DFT results

PBEsol run on wz-Al0.67Sc0.33N with a cation-site Y concentration of 12.5%, stress-free, Al26Sc16Y6N48 SQS supercell, one configuration, monodomain (remark: not checked against measurements) finished: elastic stiffness constant C11 = 254 GPa, elastic stiffness constant C12 = 149 GPa, elastic stiffness constant C13 = 129 GPa, elastic stiffness constant C33 = 161 GPa, elastic stiffness constant C44 = 94 GPa
r2SCAN run on amorphous phase of In-Ga-Zn-O with 2:1:1 cation stoichiometry, O atom (bonded to 2 In and 2 Zn; 3.27 Å from the defect) at an O vacancy holding one H (charge -1; as H on metal; the missing O was bonded to 3 In and 1 Zn; nearest metals Zn at 1.9 Å, In at 2.2 Å, In at 2.2 Å, In at 2.8 Å and Zn at 3.5 Å) (remark: such values missed their lab check; a learned potential made the glass; it may ionize in a larger cell; metals trap two of the electrons, and in HSE06 such forms are almost never as stable as charge +1) finished: ¹⁷O quadrupole coupling constant (C_Q) = -2.16 MHz, quadrupole asymmetry parameter η = 0.56
r2SCAN ΔSCF run on monoclinic InGaZnO4 (IGZO) (space group No. 10), Sb replacing Ga, Ga and Zn ordered in rows, charge +2, atom: O with 1 Ga at 1.95 Å, 1 Sb at 2.05 Å and 2 Zn at 2.10 Å, 2.1 Å from the defect (remark: such values missed their lab check) finished: O 1s binding energy shift with respect to the corresponding site in the pristine bulk = 1.75 eV, O 1s core-level binding energy shift relative to the average over O sites in the perfect crystal = 1.83 eV, O 1s initial-state CLS vs. the equivalent site in defect-free bulk = 1.91 eV, final-state term of the O 1s CLS (referenced to the equivalent site in the defect-free bulk) = -0.16 eV
HSE06 on r2SCAN geometries run on amorphous Ga-Zn oxide (Ga:Zn = 5:1), Ga atom (neighbours O at 1.80, 1.85 and 1.90 Å; H at 1.58 Å; nearest metal Ga at 3.08 Å; 1.58 Å from the defect) at an O vacancy holding one H (charge +1; as H on metal; the missing O was bonded to 3 Ga; nearest metals Ga at 1.8 Å, Ga at 2.0 Å, Ga at 2.0 Å, Zn at 3.2 Å and Ga at 3.4 Å) (remark: such values missed their lab check; a learned potential made the glass; includes a lasting rearrangement of the glass) finished: C_Q(⁷¹Ga) = -22.6 MHz, quadrupole asymmetry parameter η = 0.47
binary-encounter-Bethe (BEB) theory on Hartree-Fock orbitals with an ωB97M-V threshold run on gaseous SnClI2, name: chlorodiiodotin (remark: not checked against measurements) finished: maximum total electron-impact ionization cross section = 16.9 Å², electron energy at the peak of the ionisation cross section = 56 eV
rev-vdW-DF2 run on SiH2F2 adsorbed on Ni-terminated δ-Ni2Si(100) (axes b < a < c) (remark: this method missed its lab check on binding energies) finished: harmonic Gibbs free energy of adsorption at 10 Pa and 200 °C = -0.55 eV, harmonic Gibbs free energy of adsorption at 10 Pa and 300 °C = -0.30 eV, harmonic Gibbs free energy of adsorption at 10 Pa and 400 °C = -0.05 eV
RPBE//rev-vdW-DF2 run on breakdown of CHCHC already adsorbed on platinum (111) into C2H2* and adsorbed C (remark: not checked against measurements) finished: reaction energy for separately adsorbed reactants and products = -0.05 eV
RPBE//rev-vdW-DF2 run on the reaction cyclo[CH2CH2CH2CH2CH]* → cyclo[CH2CH2CH2CHCH]* + H* on Rh(211) finished: reaction barrier measured from the adsorbed reactant = 0.08 eV
r2SCAN on r2SCAN+rVV10 geometries run on pristine TiN (100) facet, surface N atom (bonded to H and 5 Ti; level with the adsorbate-free surface's top heavy atom) beside reacted HCOOH (split into CHO2 (on Ti) and H (on N)), areal coverage of 0.86 per square nanometer (remark: other products may be lower) finished: initial-state Bader charge of N (no core hole) = -1.71 e, N Bader charge (core-hole state, incl. hole charge) = -1.48 e
B2GP-PLYP-D3(BJ)//ωB97X-D3(BJ) run on the gas-phase ion-pair formation e⁻ + Cd(OH)2 → Cd(OH)⁺ + OH⁻ + e⁻ (remark: not checked against measurements) finished: reaction threshold energy from thermochemistry at 0 K = 10.08 eV
harmonic transition-state theory on optB88-vdW//rev-vdW-DF2 run on the reaction RuO(dmbd)* → Ru(dmbd)* + O* on Ru(10-11), dmbd: 2,3-dimethylbutadiene (remark: the same calculation in rev-vdW-DF2 missed its lab check on barriers; the barrier may be far too high, as the path may not begin at the reactant's lowest pose) finished: log₁₀ of the forward rate constant k_f (s⁻¹) at 200 °C = 10.3, log₁₀ of the forward rate constant k_f (s⁻¹) at 300 °C = 10.9, log₁₀ of the forward rate constant k_f (s⁻¹) at 400 °C = 11.3, log10 of the reverse rate constant in s⁻¹ at 300 °C, per site at unit coverages = 8.1
PW6B95-D3(BJ)//ωB97X-D3(BJ) run on metathesis reaction TiBr4 + AlH3 → TiHBr3 + AlH2Br in the gas phase (remark: not checked against measurements) finished: Δ_rH(298 K) = 16.1 kJ mol⁻¹